Compound & Space group & Method & Remark & Mixing energy relative to Bi2Sb2Se3Te3 and As2Sb2Se3Te3 in the Cm structure [meV per atom] \\
\hline
BiAs3Sb4Se6Te6 & Pm & PBEsol+D3(BJ) & doubtful: it includes the strain energy of another functional's geometry & 13.32 \\